DFT results

PET-MAD-S 1.6 (machine-learned potential) gives ordered ScP₀.₂As₀.₈ (space group Immm, no. 71) (remark: without LO-TO splitting) a highest-frequency Γ mode without LO–TO splitting of 296 cm-1.
PBEsol gives SrGeCl₆ (space group Fm3̄m, no. 225) (remark: without LO-TO splitting) a highest-frequency Γ mode without LO–TO splitting of 340 cm-1.